Computed values

Crystal & Space group & Method & Mean Bader atomic volume of platinum [Å3] & Mean Bader atomic volume of copper [Å3] \\
\hline
Pt3Cu5 intermetallic & Cmmm, orthorhombic & r²SCAN & 17.2 & 10.6 \\